PBEsol run on InPS2Se2 in C2 finished: lowest Γ-point phonon frequency excluding acoustic modes (imaginary reported as negative) = 49.63 1/cm
PBEsol run on Y2ScIn3Se6 in C2/m, (010) surface, 12.0 Å film finished: EA = 3.13 eV
r²SCAN+SOC run on cubic TiRuIrAl intermetallic in F-43m, no. 216, (110) surface, 6.4-Å-thick slab finished: surface energy per unit area = 2.78 J/m2
r²SCAN run on monoclinic Co3Ni8 intermetallic in C2/m, no. 12 finished: mean density of states in a window of roughly ±0.4 eV centred on EF = 0.969 states/eV per atom, spin polarization near the Fermi level = -71.87 %, Hill-averaged shear modulus GH = 101.3 GPa, isotropic Young's modulus in the Voigt–Reuss–Hill (VRH) scheme = 263.6 GPa, maximum site-projected spin moment = 1.991 Bohr magnetons, isotropic Poisson ratio (VRH) = 0.301
HSE03+SOC run on monoclinic AuCuS3Se in P2_1/m, no. 11, (001) surface, 7.6-Å-thick slab finished: calculated direct band gap = 1.718 eV
r²SCAN run on CaV3O8 in C2/m, (110) surface, 4.7 Å film finished: EA = 5.53 eV
r²SCAN run on tetragonal As2P2Pd4Zr3 in I-42m, no. 121 finished: E_f = -0.82 eV per atom
sX-LDA run on monoclinic Cl2HgO2Pb2 in C2/m, no. 12 finished: calculated band gap Eg = 3.09 eV
MACE-MPA-0 (machine-learned potential) run on Zr3ScFeCo3 in C2/c finished: incompressibility = 126 GPa
HSE06 run on rock-salt zinc(II) oxide, germanium-on-zinc substitution, 1 in every 16 substituted (remark: doubtful) finished: calculated largest gap near EF = 1.059 eV; vs observed: undoped ZnO (P63mc): band gap 3.4 eV (0 K)
LDA run on orthorhombic MgScGa intermetallic in Pnma, no. 62, (001) surface, 16.6-Å-thick slab finished: work function Φ = 4.05 eV
PBEsol run on Cs3NbPo4 in I-43m finished: mean atomic volume = 48.3 Å³ per atom
PBEsol run on tetragonal niobium selenide Nb5Se4 in I4/m, no. 87, calcium-on-niobium substitution (12-fold site), 1 in every 15 substituted finished: mean density of states in a window of roughly ±0.4 eV centred on EF = 0.583 states/eV per atom
PBEsol run on triclinic molybdenum platinum nitride MoPt7N16 in P1, no. 1, two dopants in close proximity (remark: doubtful: the moment doesn't fit the electron count, so bands are partly filled on this k-mesh) finished: total spin magnetic moment of the cell = 1.839 Bohr magnetons, maximum site-projected spin moment = 0.580 Bohr magnetons
optB88-vdW run on Ca2SnO4 in Pbam, (100) surface, 11.5 Å film finished: ionisation energy = 5.57 eV
PBEsol run on RhPdAs, (100) film, about 8 Å thick (on the ordered crystal's own axes), with Cu for the outermost Rh finished: mean density of states in a window of roughly ±0.2 eV centred on EF = 0.508 states/eV per atom